Zr2MgLa [No. 99] by r2SCAN meta-GGA => real relative permittivity (n² − k²) at 633 nm -10, imaginary relative permittivity (2nk) at 633 nm 24
TiHfCSe [No. 160] by r2SCAN meta-GGA => real relative permittivity (n² − k²) at 633 nm 4.5, imaginary relative permittivity (2nk) at 633 nm 13
Al2GaNi5 [No. 139] by r2SCAN meta-GGA => real relative permittivity (n² − k²) at 633 nm -4.5, imaginary relative permittivity (2nk) at 633 nm 16
Au4Ag4Te [No. 139] by r2SCAN meta-GGA => real relative permittivity (n² − k²) at 633 nm -9.3, imaginary relative permittivity (2nk) at 633 nm 17
Y2PtAl [P21/m] by r2SCAN meta-GGA => real relative permittivity (n² − k²) at 633 nm -6.3, imaginary relative permittivity (2nk) at 633 nm 14
CuTiZr [No. 123] by r2SCAN meta-GGA => real relative permittivity (n² − k²) at 633 nm -4.7, imaginary relative permittivity (2nk) at 633 nm 27
Os [No. 194] by r2SCAN meta-GGA => real relative permittivity (n² − k²) at 633 nm 11, imaginary relative permittivity (2nk) at 633 nm 10
PdNb2Se4S2 [No. 12] by r²SCAN+rVV10 => real relative permittivity (n² − k²) at 633 nm 12, imaginary relative permittivity (2nk) at 633 nm 8.6
InPd4La2As3 [No. 115] by r2SCAN meta-GGA => real relative permittivity (n² − k²) at 633 nm 3.4, imaginary relative permittivity (2nk) at 633 nm 16
ZrIrCu4 [F-43m] by r2SCAN meta-GGA => real relative permittivity (n² − k²) at 633 nm 9.2, imaginary relative permittivity (2nk) at 633 nm 18
Pd5Ni2La5 [No. 12] by r2SCAN meta-GGA => real relative permittivity (n² − k²) at 633 nm -1.7, imaginary relative permittivity (2nk) at 633 nm 18
Pt3Rh3Ru2 [No. 71] by r2SCAN meta-GGA => real relative permittivity (n² − k²) at 633 nm -30, imaginary relative permittivity (2nk) at 633 nm 31
Ni2In-type EuH2 by r2SCAN meta-GGA => real relative permittivity (n² − k²) at 633 nm 1.8, imaginary relative permittivity (2nk) at 633 nm 4.1
SrSbF [No. 11] by r²SCAN+rVV10 => real relative permittivity (n² − k²) at 633 nm -7.4, imaginary relative permittivity (2nk) at 633 nm 4.3
Ga4Au3IrSr2 [No. 115] by r2SCAN meta-GGA => real relative permittivity (n² − k²) at 633 nm -12, imaginary relative permittivity (2nk) at 633 nm 15
RhBaSi3 [No. 107] by r2SCAN meta-GGA => real relative permittivity (n² − k²) at 633 nm -7.0, imaginary relative permittivity (2nk) at 633 nm 12